r2SCAN gives the Ta_{i} defect in hafnon (HfSiO4) (at the energy minimum of the migration path) (remark: a rival form or path lies close; not checked against measurements) a relaxation volume at charge +2, Fermi level at the top of the valence band of 15.0 Å^3 and a relaxation volume for q = +2, E_F at the CBM of 22.9 Å^3.